First-principles data

compound, symmetry, method, total magnetic moment per atom [Bohr magnetons per atom]
CoRuPd2Si2, P-4m2, DFT (PBEsol), 0.25